We ran HSE06 on Si15O8N14 in No. 9 and found that its calculated least direct gap is 5.85 eV.
When Sr4Sc13Hf6In5C8O4 in No. 139 is calculated with r2SCAN, the density is 6.13 g/cm³, the energy above competing phases is 107 meV/atom, the cohesive energy is 5.75 eV/atom and the states at Fermi level is 0.40 per eV per atom.
We ran r2SCAN on a neutral O vacancy in LiDyO2 in P21/c (remark: 4f moments left out) and found that its change of the net moment by a vacancy is 0.00 μB.
When AcCu7In6O14 in R-3 is calculated with r²SCANh, the energy of formation is -1.48 eV/atom.
When a (001)-oriented surface of WOsIr2 in No. 10 (slab: large) is calculated with RPBE, the adsorption energy of N by RPBE is -0.49 eV, the adsorption energy of O by RPBE is 0.32 eV and the adsorption energy of N less that of O by RPBE is -0.81 eV.
When AgTiTaO5 in No. 2 is calculated with HSE06, the energy of formation is -2.52 eV/atom.
We ran HSE06+D3 on a neutral vacancy on the S sublattice (V(S)) in CaSnS2 in No. 166 (S-rich) and found that its defect formation energy is 3.45 eV.
When Ru2GeSi in No. 4 is calculated with r2SCAN, the shear modulus is 101 GPa and the Young's modulus is 259 GPa.
We ran r2SCAN on a (101)-oriented surface of Sc2Zr3In10Pb5 in No. 22 and found that its surface energy is 0.64 J/m2.
When Ca7Ag24CuF48 in No. 8 is calculated with r2SCAN, the density is 5.08 g/cm³, the cohesive energy is 3.60 eV/atom and the states at Fermi level is 0.166 per eV per atom.
When a (010)-oriented surface of Sc2S3 (scandium(III) sulfide) in No. 70 is calculated with learned potential, on a structure that it relaxed and DFT didn't, the adsorption energy of O by a learned potential, on a structure that it relaxed and DFT didn't is 1.42 eV.
When ScZrTe2 in No. 164 is calculated with r2SCAN, the density is 6.57 g/cm³, the energy above competing phases is 121 meV/atom, the cohesive energy is 4.66 eV/atom and the states at Fermi level is 0.80 per eV per atom.
When a (001)-oriented surface of Cu2CdGe4S10 in No. 122 is calculated with r2SCAN, the surface energy is 0.62 J/m2.
We ran r²SCAN with the RPA's correction on a neutral Al vacancy in Mo2AlC MAX phase in P63/mmc and found that its energy of a vacancy of Al with the RPA's correction is 2.19 eV.
We ran r2SCAN on Mo6N7 in No. 186 and found that its net moment is 0.00 μB/atom.
When a (01-12)-oriented surface of Ni3SeS in No. 146 is calculated with r2SCAN, the adsorption energy of whole NH3 in r2SCAN is -1.02 eV.
We ran r2SCAN on Mg5Zn4O9 in No. 164 and found that its net moment is 0.00 μB/atom.
When Sc3SnB5 in No. 187 is calculated with PBEsol, the net moment is 0.00 μB/atom.
We ran r²SCAN+rVV10 on Zn2BeTe3 in No. 9 and found that its volume is 26.1 Å³/atom.
We ran RPBE on a (10-12)-oriented surface of Sc2Co3Si in No. 194 and found that its adsorption energy of N by RPBE is -1.30 eV.
We ran r2SCAN on Er2ZrNi2 in No. 2 and found that its density is 8.94 g/cm³ and its states at Fermi level is 0.858 per eV per atom.
When ReAl2Si in No. 136 is calculated with r²SCAN+rVV10, the bulk modulus is 142 GPa.
We ran r2SCAN on MgPtMoO6 in No. 113 and found that its bulk modulus is 193 GPa.
We ran r2SCAN on Li10Mg3Zn7N10 in No. 115 and found that its net moment is 0.00 μB/atom.